aqueous [Fe(C2H3O3)(H2O)4]²⁺ ion, octahedral, sextet, ligand bound by 1 alcohol O and 1 carboxyl O, protonated at carboxyl O; ligand, in any protonation state: glycolate by B3LYP-D4/C-PCM with 12 explicit outer waters → mean bond length from Fe to the ligand's alcohol O 1.933 Å, mean bond length from Fe to the ligand's carboxyl O 2.081 Å, mean bond length from Fe to water 2.059 Å, number of hydrogen bonds donated to the outer waters 9, number of hydrogen bonds accepted from the outer waters 2